Calculated properties

GGA-PBEsol run on Mn3Fe3Ni in R3m (remark: doubtful) finished: density of states within about 0.4 eV of the Fermi level = 1.204 states/eV per atom, spin polarisation near the Fermi level = 14.64 %, largest spin moment on one atom = 2.297 μB
MS1 run on TeO2 in Ima2 finished: theoretical widest gap near the Fermi level = 2.776 eV, theoretical gap between filled and empty levels = 2.776 eV; vs lab value: TeO2 (α, P41212): optical gap = 3.75 eV
GGA-PBEsol run on CuRuYLa, slab model of the (110) surface, ca. 7 Å thick, outermost copper exchanged for gold finished: work function = 3.32 eV
PET-MAD-S 1.6 (machine-learned potential) run on NbRhAu in I4mm finished: volume = 16.4 Å³ per atom
GGA-PBEsol run on Bi₂BaO₆ in P3̄1m (remark: without LO-TO splitting) finished: highest zone-center phonon = 555 cm⁻¹
HISS run on Cd2Zn2S3Se in R3m finished: theoretical widest gap near the Fermi level = 2.633 eV, theoretical gap between filled and empty levels = 2.633 eV
rev-vdW-DF2 run on HfPtGe in Pnma, neutral H interstitial, 24-atom cell, from the pure elements (remark: doubtful: it includes the strain energy of another functional's geometry) finished: formation energy = 0.55 eV
SevenNet-0 (machine-learned potential) run on Y3IrNi2Al3 in P-62m finished: formation energy = -0.72 eV per atom
HSEsol run on Sc2S in P63/mmc, (10-10) surface, 14.8 Å film finished: theoretical band gap = 0.00 eV
EAM (force field) run on PdCo₂Fe₂ in I4/mmm (remark: without LO-TO splitting) finished: highest zone-center phonon = 284 cm⁻¹
GGA-PBEsol run on GaNi₃Mn, slab model of the (110) surface, ~8 Å thick, indexed on the ordered crystal's axes, outermost Ni replaced by Pd finished: theoretical band gap = 0.00 eV
SevenNet-l3i5 (machine-learned potential) run on AuZnGe in F-43m finished: longitudinal speed of sound in a polycrystal = 2.976 km/s, transverse speed of sound in a polycrystal = 0.540 km/s, elastic Debye temperature = 68.19 K
HSE06 hybrid DFT run on (100) Sc₅GeTe₄ surface in I4/m, 4.6 Å thick layer finished: work function = 3.49 eV
GGA-PBEsol run on WV in Imma finished: volume = 14.3 Å³ per atom
DD-RSH-CAM run on InNbO4 in P2/c, Se substituting for O (next to 1 Nb), 1 in 16 finished: theoretical widest gap near the Fermi level = 4.452 eV, theoretical gap between filled and empty levels = 4.452 eV
GGA-PBEsol run on ScBiSb2Se6, neutral Sb vacancy (6-fold site) in a sheet, 20-atom cell, from the pure elements finished: formation energy = 2.59 eV